Computed values

When a C atom (bonded to 2 H, N and C; one of 4 alike) of intact adsorbed SiH2(NEt2)2 on adsorbate-free (111) surface of CoSi2 with Si/Co/Si as its top three atomic layers (adsorption density 0.91 nm⁻²) is calculated with r2SCAN+rVV10 (remark: partly dissociated, with a bond stretched by over 18%; at best metastable, as a reacted form is lower), the shortest bond length C-H is 1.09 Å, the longest bond length C-H is 1.10 Å, the bond length C-N is 1.48 Å, the bond length C-C is 1.51 Å and the height above the adsorbate-free surface's top heavy atom is 2.8 Å.
When HI(ads) → H(ads) + I(ads) on Mo(110) at 10.7 nm⁻² O precoverage (supercell area of 1.12 nm²) is calculated with harmonic transition-state theory on rev-vdW-DF2 (remark: this method missed its lab check on clean surfaces' barriers; the layer has a lower arrangement that the search missed; any barrier to entering the layer is left out; the saddle is mainly another motion than the bond's breaking), the log10 of the reaction probability per collision from the gas (300 °C, if the layer doesn't block it) is 0.0.
When RuCp adsorbed on Ru(0001) precovered with 3.9 N per nm² (supercell area of 1.02 nm²) is calculated with rev-vdW-DF2 (remark: this method missed its lab check on clean surfaces; the search may have missed a lower arrangement of the layer), the formation energy (against Ru(s), CH4(g) and H2(g)) is 4.93 eV and the change in adsorption energy from the clean surface (positive if weaker) is -0.02 eV.
We ran r2SCAN+rVV10 on the band of the bend of CH bonded to two C and Ru (mixed with the C-C stretch of CH bonded to two C and Ru; the 4th highest in wavenumber of 5 such; 2 modes per cell) at the reacting site after the step O-H* + Ru(EtCp)(dmpd) → O-Ru(EtCp)* + Hdmpd (dmpd = 2,4-dimethylpentadienyl) on alpha-cristobalite SiO2 (101) surface carrying 4.9 × 10¹⁴ single silanols/cm² (1.6 nm² surface cell) (remark: such values missed their lab check in r2SCAN+rVV10; the product may have lower forms) and found that its harmonic wavenumber of the band's lowest mode is 1024 cm-1 and its harmonic wavenumber of the band's highest mode is 1051 cm-1.